monoclinic ZrI<sub>2</sub>Cl<sub>2</sub> [P2/m, #10] by PBE → magnetic moment per atom 0.00 μB/atom
rock-salt thulium mononitride by r2SCAN (remark: 4f moments left out) → magnetic moment per atom 0.00 μB/atom
LiPbF3 [P63] by r²SCAN+rVV10 → magnetic moment per atom 0.00 μB/atom
tetragonal Sr<sub>3</sub>Ag<sub>2</sub>Zn<sub>4</sub>Ga<sub>6</sub> [I4/mmm, #139] by PBE → magnetic moment per atom 0.00 μB/atom
rhombohedral Na<sub>6</sub>BiH<sub>2</sub>Cl [R3, #146] by r²SCAN+rVV10 → magnetic moment per atom 0.00 μB/atom
monoclinic Mg<sub>2</sub>In<sub>2</sub>Te<sub>5</sub> [C2, #5] by PBE → magnetic moment per atom 0.00 μB/atom
tetragonal KLaTi<sub>2</sub>O<sub>6</sub> [I-42m, #121] by HSE06 → magnetic moment per atom 0.00 μB/atom
rhombohedral UMo<sub>4</sub>Ir<sub>15</sub> [R-3m, #166] by r2SCAN → magnetic moment per atom 0.00 μB/atom
orthorhombic Ce<sub>3</sub>Tl<sub>5</sub> [Cmcm, #63] by r2SCAN → magnetic moment per atom 0.13 μB/atom
orthorhombic NaCuTiSe<sub>3</sub> [Cmcm, #63] by HSE06 → magnetic moment per atom 0.00 μB/atom
tetragonal BaPb<sub>3</sub>Br<sub>4</sub>F<sub>4</sub> [P4mm, #99] by r²SCAN+rVV10 → magnetic moment per atom 0.00 μB/atom
Mg4CdZnN4 [I212121] by r2SCAN → magnetic moment per atom 0.00 μB/atom